Computed values

TiSi2 (space group No. 63), vacancy-assisted Cr migration, on Ti's site, paired with a vacancy of Ti, axes a < c < b / PBEsol on r²SCAN geometries / m_Cr, lowest-energy state: 0 μ_B
TiSi (space group No. 62), vacancy-assisted Cr migration, on Ti's site, paired with a vacancy of Ti, axes b < c < a / optB86b-vdW on r²SCAN geometries / m_Cr at the TS: 1.34 μ_B